{"compound": "gas-phase dissociation ZnMe(SiMe3)⁺ → ZnMe⁺ + SiMe3", "method": "ωB97M-V//ωB97X-D3(BJ)", "remark": "not checked against measurements", "ΔE_diss(0 K) [eV]": 2.48}
{"compound": "CH2I2⁺(g) dissociating from its rearranged geometry to CH2I⁺(g) and I(g)", "method": "ωB97M-V//ωB97X-D3(BJ)", "remark": "not checked against measurements", "ΔE_diss(0 K) [eV]": 1.35}